DFT results

| formula | symmetry | functional | result |
|---|---|---|---|
| UOBr2 | Cm | r2SCAN+rVV10 | electron occupation of the 4p subshell per bromine atom 5.2; barycentre of the filled part of the Br 4p band referenced to the valence band edge Ev -3.02 eV |
| Au1 Bi4 Pt3 Sr2 | No. 115 | r2SCAN+rVV10 | electron occupation of the 6p subshell per bismuth atom 3.6; occupied Bi 6p band center relative to the Fermi level -3.50 eV |
| Co1 Ge2 Ir1 Mn2 Ti2 | No. 115 | DFT (r2SCAN) | electron occupation of the 3d subshell per titanium atom 2.9; occupied Ti 3d band center relative to the Fermi level -2.82 eV; electron occupation of the 3d subshell per manganese atom 6.2; occupied Mn 3d band center relative to the Fermi level -1.56 eV; electron occupation of the 3d subshell per cobalt atom 8.0; occupied Co 3d band center relative to the Fermi level -2.49 eV |
| Cr1 O12 P4 | No. 15 | r2SCAN+U | electron occupation of the 3d subshell per chromium atom 3.9; barycentre of the filled part of the Cr 3d band referenced to the valence band edge Ev -3.04 eV; electron occupation of the 3p subshell per phosphorus atom 1.1; barycentre of the filled part of the P 3p band referenced to the valence band edge Ev -6.25 eV; electron occupation of the 2p subshell per oxygen atom 4.9; barycentre of the filled part of the O 2p band referenced to the valence band edge Ev -3.62 eV |
| Fe2 Zn1 Zr2 | No. 71 | DFT (r2SCAN) | electron occupation of the 4d subshell per zirconium atom 3.3; occupied Zr 4d band center relative to the Fermi level -1.91 eV; electron occupation of the 3d subshell per iron atom 6.9; occupied Fe 3d band center relative to the Fermi level -2.16 eV; electron occupation of the 3d subshell per zinc atom 9.9; occupied Zn 3d band center relative to the Fermi level -7.19 eV |
| Au1 Ta8 | No. 139 | DFT (r2SCAN) | electron occupation of the 5d subshell per tantalum atom 4.0; occupied Ta 5d band center relative to the Fermi level -1.93 eV; electron occupation of the 5d subshell per gold atom 9.4; occupied Au 5d band center relative to the Fermi level -5.74 eV |
| F6 Fe1 K1 Pd1 | No. 149 | r2SCAN+U | electron occupation of the 2p subshell per fluorine atom 5.7; barycentre of the filled part of the F 2p band referenced to the valence band edge Ev -3.47 eV |
| ordered Rb0.5K0.5HCl2 | No. 97 | DFT (r2SCAN) | electron occupation of the 4p subshell per rubidium atom 6.0; barycentre of the filled part of the Rb 4p band referenced to the valence band edge Ev -8.17 eV; electron occupation of the 3p subshell per potassium atom 6.0; barycentre of the filled part of the K 3p band referenced to the valence band edge Ev -11.31 eV; electron occupation of the 1s subshell per hydrogen atom 0.5; barycentre of the filled part of the H 1s band referenced to the valence band edge Ev -4.43 eV |
| Ba7 Pt3 | No. 186 | DFT (r2SCAN) | electron occupation of the 5p subshell per barium atom 6.0; occupied Ba 5p band center relative to the Fermi level -14.27 eV; electron occupation of the 5d subshell per platinum atom 9.5; occupied Pt 5d band center relative to the Fermi level -2.79 eV |
| Ca3 Cl2 Cu2 O4 | No. 139 | r2SCAN+U | electron occupation of the 3d subshell per copper atom 9.2; barycentre of the filled part of the Cu 3d band referenced to the valence band edge Ev -3.88 eV; electron occupation of the 2p subshell per oxygen atom 5.3; barycentre of the filled part of the O 2p band referenced to the valence band edge Ev -2.69 eV; electron occupation of the 3p subshell per chlorine atom 5.7; barycentre of the filled part of the Cl 3p band referenced to the valence band edge Ev -3.19 eV |
| C18H14Cl4CuN4O10 | P-1 | r2SCAN+rVV10 | electron occupation of the 3d subshell per copper atom 9.2; barycentre of the filled part of the Cu 3d band referenced to the valence band edge Ev -2.32 eV; electron occupation of the 2p subshell per carbon atom 2.3; barycentre of the filled part of the C 2p band referenced to the valence band edge Ev -5.86 eV; electron occupation of the 2p subshell per oxygen atom 4.7; barycentre of the filled part of the O 2p band referenced to the valence band edge Ev -4.35 eV |
| Ba4AgGa | P4/mmm | r2SCAN+rVV10 | electron occupation of the 4p subshell per gallium atom 2.9; occupied Ga 4p band center relative to the Fermi level -1.01 eV |
| I6 In3 Na2 Tl1 | No. 12 | r2SCAN+rVV10 | electron occupation of the 6s subshell per thallium atom 2.0; barycentre of the filled part of the Tl 6s band referenced to the valence band edge Ev -4.72 eV; electron occupation of the 6p subshell per thallium atom 1.0; electron occupation of the 5s subshell per indium atom 2.0; barycentre of the filled part of the In 5s band referenced to the valence band edge Ev -3.08 eV; electron occupation of the 5p subshell per indium atom 1.0 |
| Y1 Zr2 | No. 63 | DFT (r2SCAN) | electron occupation of the 4d subshell per yttrium atom 2.1; occupied Y 4d band center relative to the Fermi level -1.27 eV; electron occupation of the 4d subshell per zirconium atom 3.1; occupied Zr 4d band center relative to the Fermi level -1.19 eV |
| Cu1 Ge1 Y2 | No. 11 | DFT (r2SCAN) | electron occupation of the 4p subshell per germanium atom 3.4; occupied Ge 4p band center relative to the Fermi level -2.40 eV |
| KNaBa2(BO3)2 | C2/m | DFT (r2SCAN) | electron occupation of the 3p subshell per potassium atom 5.9; barycentre of the filled part of the K 3p band referenced to the valence band edge Ev -12.15 eV; electron occupation of the 5p subshell per barium atom 5.9; barycentre of the filled part of the Ba 5p band referenced to the valence band edge Ev -10.87 eV; electron occupation of the 2p subshell per boron atom 1.1; barycentre of the filled part of the B 2p band referenced to the valence band edge Ev -3.82 eV |